Calculated properties

* monoclinic GaAlO3 [C2/m], (100) surface, 5.8 Å film: DFT (PBE) electron affinity χ 3.73 eV
* Ga2TeSe [R3m], sheet, 1 layer: DFT-LDA (remark: doubtful) electron affinity χ 4.18 eV
* C5MoSi4 [P3m1, trigonal], neutral silicon vacancy defect (site 4 of 4), supercell size: 40 atoms: GFN1-xTB (tight binding) electronic DOS in a window of about ±0.4 eV centered on the Fermi energy 0.407 states/eV per atom
* InLiO2 [R-3m, rhombohedral]: DFT (PBEsol) unit cell dimension a 3.176 Å, cell parameter along the c axis 14.96 Å, theoretical density 5.865 g/cm^3, average nearest-neighbor distance 2.206 Å, minimum distance between any two atoms 2.194 Å